Computed values

| formula | space group | theory | remark | energy of mixing from La3IrO7 and Y3IrO7 in the Cmcm structure [meV/atom] |
|---|---|---|---|---|
| Ir2Y5LaO14 | #12 | GGA-PBEsol | doubtful: the cell and its end members may not have kept one structure | -14.81 |